{"compound": "intermetallic Cd2Ga2Sn3", "space_group": "C2/c, #15", "system": "ordered P-1 structure with 75% unlike-atom pairs", "method": "r²SCAN", "volume [Å³/atom]": 24.2}